DFT results

Crystal  Symmetry  Case  Method  Remark  Result  experimental value
rhombohedral Mg-Y-Ni compound MgY2Ni9  R3m  -  r2SCAN meta-GGA  -  v_t (polycrystal) 2.961 km/s; Debye characteristic temperature from elastic data 412.9 K  -
tetragonal Cr-Ir-Rh compound CrIr2Rh  P4/mmm  -  BEEF-vdW  -  D(E) averaged from about 0.4 eV below to about 0.4 eV above E_F 0.856 states/eV per atom; spin polarization near the Fermi level 36.81 %; maximum spin magnetic moment on a single atom 1.813 μB  -
orthorhombic Hf-Fe-Ni compound Hf6Fe5Ni  Immm  neutral hafnium-on-iron antisite (site 2 of 3), 24-atom supercell  HSEsol  -  D(E) averaged from about 0.4 eV below to about 0.4 eV above E_F 0.610 states/eV per atom  -
orthorhombic Ga3Al2As3Sb2  Imm2  neutral arsenic self-interstitial, 30 atoms per supercell, pure elements as reference  PET-OMat-S (machine-learned potential)  -  formation enthalpy 2.3 eV  -
tetragonal yttrium osmium silicide (YOs2Si2)  I4/mmm  (100) facet, d_slab = 8.2 Å  r2SCAN meta-GGA  -  D(E) averaged from about 0.2 eV below to about 0.2 eV above E_F 0.786 states/eV per atom  -
orthorhombic rubidium iodide (RbI3)  Pnma  (001) facet, d_slab = 14.7 Å  DFT (PBEsol)  -  E_vac − E_VBM 6.0 eV  -
tetragonal Ti-Ni compound Ti2Ni  I4/mcm  neutral nitrogen at an interstitial site, 24-atom supercell  r2SCAN meta-GGA  -  maximum atomic displacement in the host lattice 0.340 angstrom  -
tetragonal beryllium mercury sulfide (BeHg3S4)  I-42m  (100) facet, d_slab = 14.0 Å  WC  -  electron affinity 5.7 eV  -
tetragonal AlB2P2As(100) surface  I-4m2  d_slab = 3.4 Å  HSE06 hybrid DFT  -  calculated E_gap 1.9 eV  -
tetragonal Ti-Ir-Co compound Ti6IrCo  I4/mmm  -  DFT (PBEsol)  -  volume 15 A^3/atom  -
BaCu4P2  C2/m  (110) surface, 7.6 Å film  HSEsol+SOC  doubtful: it includes the strain energy of another functional's geometry  surface energy 0.9 J/m2  -
hexagonal Ba-Pt-Zn compound BaPtZn(11-20) surface  P-6m2  d_slab = 8.8 Å  r2SCAN meta-GGA  doubtful  D(E) averaged from about 0.2 eV below to about 0.2 eV above E_F 0.406 states/eV per atom  -
4H-SnS2  P63mc  Se substituting for Sn, 12.5% Se  HSE06+D3  doubtful: two programs disagree under rVV10  unit-cell parameter c 12.16 angstrom  -
hexagonal Mn-Cu-In compound MnCu4In(10-10) surface  P6_3mc  d_slab = 8.4 Å  HSE12  -  electron work function 4.3 eV  -
triclinic indium gallium aluminum antimonide (InGa3AlSb5)  P1  -  HSE06 hybrid DFT  -  calculated maximum bandgap in the neighbourhood of the Fermi energy 0.900 eV; calculated gap between the highest occupied and lowest unoccupied levels 0.900 eV  -
tetragonal W-Ir-Rh compound W2IrRh  P4/mmm  -  DFT (PBEsol)  -  lowest optical phonon frequency at Γ (imaginary shown as negative) 116.0 cm^-1  -
Li7AuN2  Cmmm  Si substituting for N, 1 in 12  HSE06 hybrid DFT  doubtful  total magnetization of the cell 0.250 μB; maximum spin magnetic moment on a single atom 0.021 μB  -
orthorhombic W-Co-Pt compound WCoPt(110) surface  Imm2  d_slab = 10.9 Å  mBEEF  -  calculated E_gap 0.0 eV  -
RhNi3Al4  P4/mmm  -  DFT (PBEsol)  -  bulk modulus K 182 GPa  -
alpha-TeO2  -  tungsten substituting for tellurium, 1 of 8 replaced  DFT-LDA  -  total magnetization of the cell 2 μB; maximum spin magnetic moment on a single atom 1.416 μB  -
tetragonal Au-Cu compound Au4Cu5  I4/mmm  platinum substituting for copper (next to 6 Au and 6 Cu), 1 of 15 replaced  DFT-LDA  doubtful: it includes the strain energy of another functional's geometry  substitutional energy -0.1 eV  -
tetragonal Ta-Nb-W compound Ta4NbW(110) surface  P4/mmm  d_slab = 6.9 Å  HISS+SOC  -  calculated E_gap 0.0 eV  -
Ca4Sb2N  -  (100) thin film, around 10 Å in thickness, indices relative to the ordered structure's axes, outermost Ca exchanged for Ba  r2SCAN meta-GGA  -  electron work function 3.7 eV  -
RbCdGeAs2  P-1  neutral Xe interstitial, 40-atom cell  r2SCAN meta-GGA  -  maximum atomic displacement in the host lattice 1.152 angstrom  -
monoclinic indium gallium nitride (InGaN2)  Cc  -  r2SCAN meta-GGA  -  a-axis lattice constant 6.763 angstrom; b-axis lattice constant 11.63 angstrom; unit-cell parameter c 5.429 angstrom  -
hexagonal V-Ru compound VRu3(10-10) surface  P6_3/mmc  d_slab = 9.3 Å  HISS  -  electron work function 4.5 eV  -
monoclinic CuTeSeCl  P2_1/c  ultrathin sheet, 2-layer  r2SCAN+D3(BJ)  -  cleaving energy 0.4 J/m2  -
orthorhombic CsCNSe(100) surface  Pnma  d_slab = 8.1 Å  DFT (PBEsol)  -  surface energy 0.1 J/m2  -
WReSn  I4/mmm  -  r2SCAN meta-GGA  -  volume 18 A^3/atom  -
orthorhombic calcium zinc cadmium nitride (Ca4ZnCdN4)  Cmmm  -  vdW-DF-C09  -  E_form -1.0 eV/atom  -
orthorhombic Cu3VSe2S2  Cmm2  -  AM05  -  energy of mixing ΔE_mix (reference states: Cu3VSe4 and Cu3VS4, both in space group P-43m) -2.456 meV/atom  -
trigonal calcium nitride (Ca3N2)  P-3m1  (11-20) facet, d_slab = 9.6 Å  HSE06 hybrid DFT  -  calculated E_gap 1.3 eV  bulk Ca3N2 (α, anti-bixbyite, Ia-3): band gap = 1.55 eV